{"compound": "intermetallic LaInGa", "space_group": "P6̄m2", "method": "rSCAN", "density of states within about 0.2 eV of the Fermi level [states/eV per atom]": 0.487, "mean Fermi velocity [10⁵ m/s]": 5.453}
{"compound": "HfNbTi2Si4", "space_group": "Pmmm", "method": "WC", "density of states within about 0.2 eV of the Fermi level [states/eV per atom]": 0.549}